First-principles data

crystal & case & method & largest I-Mo-O angle [degrees] & O-Mo-O angle [degrees] \\
\hline
gaseous MoO2ClI⁺ & doublet, cation of: chloroiododioxomolybdenum & ωB97X-D3(BJ) & 105 & 107 \\